Computed values

formula & space group & case & method & remark & result \\
\hline
HCO_ads → CO_ads + H_ads on silicon-terminated TiSi$_{2}$(111) with the C54 structure & - & - & harmonic transition-state theory on r2SCAN+rVV10//rev-vdW-DF2 & the same calculation in rev-vdW-DF2 missed its lab check on barriers; no saddle was found on the path & lg(k$_{fwd}$/s⁻¹) at 200 °C 7.0; lg(k$_{fwd}$/s⁻¹) at 300 °C 8.3; lg(k$_{fwd}$/s⁻¹) at 400 °C 9.3; log10 of the backward rate constant in site⁻¹ s⁻¹ at 300 °C and unit coverages 5.1 \\
an isolated pair of neutral Hg and Pb atoms & - & lowest electronic state found, head-on collision, by centre-of-mass energy & scalar-relativistic MP2 & not checked against measurements; lacks spin-orbit coupling, which matters here & apsis of the collision at 1 eV 2.261 Å; apsis of the collision at 3 eV 2.094 Å; apsis of the collision at 10 eV 1.857 Å; apsis of the collision at 30 eV 1.614 Å; apsis of the collision at 100 eV 1.336 Å \\
clean anatase TiO$_{2}$(101) surface & - & ordered monolayer of the thiol C6H6S (R-SH → RS* + H*, R = phenyl, H* on a surface anion) & BEEF-vdW on rev-vdW-DF2 geometries & not checked against measurements; a small difference, which magnifies errors & differential reaction energy per molecule from 3.45 to 5.17 molecules/nm² (negative = favorable) 0.8 eV \\
S_Si substitutional defect at the coincidence interface formed by the Si-terminated (111) surfaces of CoSi$_{2}$ and zinc-blende SiC & - & solute coverage 1 atom per 1.10 nm², 9:13 coincidence cell, 13.9° rotation, SiC strained 1.5% and 1.5% & DFT-PBEsol & not checked against measurements; an idealized interface, with no sites tried inside the SiC & lowest segregation energy, referenced to a substitutional site in bulk CoSi$_{2}$ (negative values favour segregation) -1.16 eV \\
ZrO2 & Pca21 & Cl on O's site, on the 4a site with 3 Zr + 1 O neighbours at a mean 2.23 Å & r2SCAN with HSE06 band edges & a further charge may be stable; this method missed its lab check & highest stable charge state 1 e; lowest stable charge state -1 e \\
pair of neutral S and Lu atoms in vacuum & - & lowest unrestricted SCF solution located & scalar-relativistic r2SCAN & spin-contaminated, so the true ground state's may differ & net number of unpaired electrons at 1.2 Å 1 \\
regular As-As bond near the Al$_{2}$O$_{3}$/As-terminated GaAs(001) interface & - & 1.0 Å into the GaAs from interface 1, the upper As-terminated (001) face of GaAs against Al2O3, total charge 0, reaction: As-As + H2 → As-H + H-As & r2SCAN+rVV10 & one path at one site in one model; not checked against measurements & energy of the reaction-path starting point relative to the neutral site and H$_{2}$ at infinite separation -0.01 eV; TS energy referenced to the separated reactants, neutral site and gas-phase H$_{2}$ 1.38 eV; ΔE$_{FS}$ vs. neutral site + H$_{2}$(g) 0.46 eV \\
pair of neutral Si and Co atoms in vacuum & - & lowest state found, E(AB) − E(A) − E(B) & scalar-relativistic MP2 & not checked against measurements; far from CCSD(T), as second order isn't enough & E$_{int}$ at R = 1.1 Å 28.10 eV; E$_{int}$ at R = 1.2 Å 15.61 eV; E$_{int}$ at R = 1.3 Å 7.697 eV; E$_{int}$ at R = 1.4 Å 2.511 eV; E$_{int}$ at R = 1.5 Å -0.924 eV; E$_{int}$ at R = 1.6 Å -3.142 eV \\
methylated amorphous SiO$_{2}$ with 2.8 Si-CH$_{3}$/nm² and 1.4 OH/nm² (model of SiOCH) & - & reaction Ru(tmm)(CO)3 → Ru(tmm)(CO)2* + CO (Ru(tmm)(CO)3 = tricarbonyl(trimethylenemethane)ruthenium) at a full inhibitor layer of butanoic acid (bound by nPrCOOH + OH* → C4H7O2* + H2O; 0.7 per nm²), in-plane cell area 1.45 nm², pressure of the gas 10 Pa & transition-state theory on rev-vdW-DF2//r2SCAN+rVV10 & not checked against measurements; an unconfirmed saddle; one patch of a glass that a learned potential made; the slab may have a lower form; with estimated vibrations & lg(r$_{net}$ / s⁻¹) per site, competing pathways excluded, T = 150 °C -16.3; lg(r$_{net}$ / s⁻¹) per site, competing pathways excluded, T = 250 °C -13.3; lg(r$_{net}$ / s⁻¹) per site, competing pathways excluded, T = 350 °C -11.3 \\
interstitial N atom beneath the Rh(111) surface & - & 5.3 N/nm² adlayer (3 per cell), weakest-bound atom placed in its most stable position at most 2.15 Å beneath the surface, all others adsorbed & RPBE on rescaled rev-vdW-DF2 geometries & the same calculation in rev-vdW-DF2 missed its lab check on pure metals & ΔE relative to on-surface N 1.41 eV \\
the reaction CH3CH2C(O)CHCHCHCHCH* + O* → CH3CH2C(O)CHCHCCHCH* + OH* on Mo(110) & - & - & harmonic transition-state theory on RPBE//rev-vdW-DF2 & - & log10 of the forward rate constant in site⁻¹ s⁻¹ at 200 °C and unit coverages -2.4; log10 of the forward rate constant in site⁻¹ s⁻¹ at 300 °C and unit coverages 0.3; log10 of the forward rate constant in site⁻¹ s⁻¹ at 400 °C and unit coverages 2.2; log10 of the backward rate constant in site⁻¹ s⁻¹ at 300 °C and unit coverages 6.5 \\
Cu(C$_{3}$H$_{4}$N$_{2}$)(OH)(aq) + C$_{3}$H$_{3}$N$_{2}$⁻ = Cu(C$_{3}$H$_{3}$N$_{2}$)$_{2}$⁻ + H$_{2}$O & - & ligand, in any protonation state: pyrazole & ωB97M-V/SMD//B3LYP-D4 with no outer waters & this method missed its lab check; the method's mean absolute error on like measurements is 8.1 log units & common logarithm of the equilibrium binding constant at 25 °C 8.7; standard Gibbs energy of reaction (Δ$_{r}$G°) at 25 °C -49.7 kJ mol⁻¹ \\
amorphous In-Ga-Zn oxide (In:Ga:Zn = 3:1:1) & - & O atom (bonded to 4 In; 2.78 Å from the defect) at interstitial H (charge -1; as H on metal; nearest metals Ga at 1.7 Å, In at 1.8 Å, Zn at 2.7 Å, In at 3.2 Å and In at 3.3 Å) & DFT-r2SCAN & such values missed their lab check; a learned potential made the glass; usually not the lowest form at this charge & ¹⁷O quadrupolar coupling constant C_Q -3.37 MHz; EFG asymmetry parameter η 0.80 \\
oxygen vacancy (V_O) close to the interface between amorphous ZrO$_{2}$ and amorphous Al$_{2}$O$_{3}$ & - & 1.8 Å into the amorphous ZrO2 from interface 1, total charge +1, reaction: H in the O vacancy → the vacancy + H on a nearby anion & HSE06 + transition-state theory with a kT/h prefactor & one path at one site in one model; an end point may not be fully relaxed; the path dips below its start; not checked against measurements & log10(k$_{forward}$ [s⁻¹]), ZPE included, at 125 °C -26.9; log10(k$_{forward}$ [s⁻¹]), ZPE included, at 400 °C -10.4 \\
CH$_{3}$CHCHC adsorbed on the (010) surface of NiSi with mixed Ni/Si termination (lattice parameters b < a < c) & - & - & rev-vdW-DF2 & - & d(C_ads–Si_surf), shortest 1.90 Å; d(C_ads–Ni_surf), shortest 2.24 Å; maximum C–C bond distance in the adsorbate 1.53 Å; longest C-H bond length in the adsorbate 1.11 Å \\
clean (100) surface of TiN & - & reaction Si2Cl6 → SiCl3* + SiCl3*, in-plane cell area 1.16 nm² & r2SCAN+rVV10 & not checked against measurements & ΔE$_{r}$ for forming the adsorbed products from the non-interacting reactants, with the surface annealed -3.18 eV \\